| formula | space group | system | theory | remark | result |
|---|---|---|---|---|---|
| COS | R3m | - | r2SCAN | - | high-frequency dielectric constant ε∞ (r2SCAN) 2.53 |
| Au5InSi | P4/mmm | - | r2SCAN | - | magnetic moment 0.00 μB/atom |
| eta-MgZn2 | P63/mmc | (10-10) surface | RPBE | on (10−10), O next to Mg, H to Zn | RPBE energy barrier for dissociative chemisorption of H2O(g) 0.14 eV; activation barrier Ea for H2O(ads) dissociation calculated with the RPBE functional 0.63 eV; ETS for H2O dissociation in RPBE 0.14 eV; RPBE dissociative adsorption energy of H2O (adjacent fragments) -1.14 eV |
| ordered Mg0.5Zn0.5SiP2 | I-4 | - | r2SCAN | - | bulk modulus 86 GPa |
| Mg6Ir | Cmcm | - | r2SCAN | - | formation energy from the elements -0.19 eV/atom |
| Sr24Nb15O60(SeO4) | R3m | - | r2SCAN | the magnetic order is undecided | largest atom-resolved magnetic moment 0.22 Bohr magnetons; Js 0.01 T |
| Y7MoNi8Bi8 | F-43m | - | HSEsol | - | largest atom-resolved magnetic moment 1.52 Bohr magnetons; Js 0.07 T |
| Cu4Ag | I4/m | (110) face | r2SCAN | - | vacuum work function 4.17 eV |